Computed values

Formula & Symmetry & System & Method & Calculated width of the largest electronic gap close to EF [eV] & Calculated energy gap between occupied and unoccupied states [eV] \\
\hline
orthorhombic ordered Rb₀.₅Li₀.₅Cl & No. 63 & neutral lithium vacancy (V_Li), 48-site supercell & GW (G₀W₀@r2SCAN) & 4.290 & 3.596 \\